Simulation summary

Li2B4O7 (space group I41cd) by r2SCAN, Reuss's bound at 300 K -> Reuss bulk modulus K_R at 300 K (r2SCAN) 37.5 GPa
HgSb2O6 (space group P-31m) by r²SCAN -> formation energy -1.28 eV per atom
BOF (space group Pmn21) by HSE06 -> calculated minimum vertical gap between the valence and conduction bands 11.15 eV
YPtAs (space group P63/mmc) by r2SCAN+D4 -> atomic volume 20.0 Å3/atom
SrAg2GeS4 (space group I-42m) by r²SCAN -> crystallographic density D_x 4.64 g/cc, decomposition energy (negative if stable) -31 meV per atom; vs experiment: density = 4.688 g/cm³ (tetragonal, calculated from X-ray cell)
Zn2Si2O3(BO3)2 (space group P21) by r2SCAN+rVV10 (remark: without LO-TO splitting) -> top zone-centre optical mode 1367 cm⁻¹
PbGeO3 (space group R-3) by HSE06 -> calculated bandgap 3.86 eV; vs experiment: PbGeO3 (phase not stated): optical gap = 3.94 eV (powder, nanostructure, flower-like microstructures of nanorods 100-300 nm wide, optical absorption edge)
Cu6SnWSe8 (space group F-43m) by r²SCAN -> average electron effective mass 0.14 m_0
TlCdBO3 (space group P213) by HSE06 -> calculated bandgap 3.99 eV
BaNiSb3 (space group Pm-3m) by r2SCAN+rVV10 -> magnetic moment 0.00 Bohr magnetons per atom
Cu2SiSe3 (space group Cc) by r2SCAN+rVV10 -> formation energy -0.34 eV per atom
La2UO6 (space group P-3m1) by r²SCAN -> formation energy -3.68 eV per atom
RbLiCrO4 (space group P31c) by r²SCAN (remark: without LO-TO splitting) -> top zone-centre optical mode 992 cm⁻¹
tetragonal GeP by PBEsol -> ρ(300 K) for 8 nm × 8 nm wire 14.5 μΩ·cm
RbBrO3 (space group R3m) by HSE06 -> calculated bandgap 5.24 eV
PaRuB2 (space group Pnma) by r²SCAN -> atomic volume 12.6 Å3/atom
Ga2Si4O11 (space group P1) by r²SCAN -> atomic volume 13.7 Å3/atom
PbBrF (space group P4/nmm) by HSE06 -> calculated minimum vertical gap between the valence and conduction bands 3.59 eV, crystallographic density D_x 7.32 g/cc, decomposition energy (negative if stable) -18 meV per atom
TaH (space group P42/mmc) by r²SCAN -> atomic volume 10.4 Å3/atom
2H-LiNbSe2 by r2SCAN+D4 -> formation energy -1.26 eV per atom
NaTmHg4Tl2 (space group Amm2) by a learned potential, quasi-harmonic to first order, on a structure that the potential relaxed and DFT didn't -> direction-averaged linear CTE at 300 K (MLIP) 30.2 ×10⁻⁶ K⁻¹, mean Grüneisen constant at 300 K using a machine-learned force field 2.58, thermal pressure coefficient at 300 K from a machine-learning potential 4.55 MPa/K, α_a(300 K) from a machine-learned interatomic potential 48.8 ×10⁻⁶ K⁻¹, linear thermal expansion coefficient along the b axis at 300 K from a machine-learned potential 12.2 ×10⁻⁶ K⁻¹, thermal expansion coefficient along the c axis at 300 K from a machine-learned potential 29.7 ×10⁻⁶ K⁻¹
Te2SeO7 (space group Pmn21) by r2SCAN+rVV10 -> atomic volume 15.1 Å3/atom
Hf2GaSb3 (space group P-4m2) by r2SCAN+rVV10 -> crystallographic density D_x 10.03 g/cc, decomposition energy (negative if stable) -34 meV per atom, E_coh 4.67 eV per atom, Fermi-level density of states 0.33 per eV per atom
Sr2Sb (space group I4/mmm) by HSE06 -> calculated bandgap 0.00 eV
ScZrCo4Si4 (space group P4/mmm) by anisotropic Eliashberg theory in PBEsol -> superconducting critical temperature T_c (anisotropic Migdal–Eliashberg) 0.0 K
RbCaCl3 (space group Pm-3m) by r2SCAN+rVV10 -> formation energy -2.62 eV per atom
NaLuCdTe3 (space group Cmcm) by r2SCAN+rVV10 -> atomic volume 30.7 Å3/atom
TaGeB (space group Cmcm), element: Ge by PET-OMAD, harmonic (on a structure that the potential relaxed and DFT didn't) -> lowest Γ-point optical phonon frequency from a machine-learned potential (negative if imaginary) 126 cm⁻¹, ML-potential frequency of the top Gamma-point phonon excluding the LO shift 761 cm⁻¹, lowest phonon frequency at cell-doubling wavevectors from a machine-learning potential (negative if imaginary) 71 cm⁻¹, largest imaginary phonon frequency from a machine-learning potential (given as negative, 0 if none) 0 cm⁻¹, highest phonon frequency from a machine-learned interatomic potential 765 cm⁻¹, average phonon frequency from a machine-learning interatomic potential 286 cm⁻¹
antiperovskite Sc3InC (space group Pm-3m) by r²SCAN -> smallest principal value of the plasma frequency tensor 0.73 eV, maximum plasma frequency over all directions 0.73 eV, square root of the Fermi-surface average of v_F² 2.43 10⁵ m/s, resistivity–mean free path product 231.7 10⁻¹⁶ Ω m², ρλ along the best axis 231.7 10⁻¹⁶ Ω m², resistivity–mean free path product along the least favorable axis 231.7 10⁻¹⁶ Ω m²
Nb5Te4 (space group I4/m) by r²SCAN -> square root of the Fermi-surface average of v_F² 3.47 10⁵ m/s
Mg2Pd4PbSi (space group R-3m) by r²SCAN -> magnetic moment 0.00 Bohr magnetons per atom
Hg3SbF6 (space group P-3m1) by r2SCAN+rVV10 -> atomic volume 17.7 Å3/atom